Ta3Nb4Fe [P4/mmm], neutral Nb vacancy (8-fold site), 32-atom cell; DFT (r2SCAN); mean outward shift of the defect site's first shell of neighbours: -0.037 Å; largest shift of a host atom: 0.051 Å
Co₆BGe₂ [P6̄2m, #189], neutral Co-on-Ge antisite defect, 27-atom simulation cell; DFT (r2SCAN); mean outward shift of the defect site's first shell of neighbours: -0.026 Å; largest shift of a host atom: 0.218 Å
TaNb2WP4 [Pmm2], neutral Nb vacancy (site 1 of 2), 32-atom cell; DFT (r2SCAN); mean outward shift of the defect site's first shell of neighbours: -0.056 Å; largest shift of a host atom: 0.118 Å
KNaMg₂P₂ [P4mm, #99], neutral P vacancy (site 1 of 2), 24-atom simulation cell; DFT (r2SCAN); mean outward shift of the defect site's first shell of neighbours: -0.059 Å; largest shift of a host atom: 0.297 Å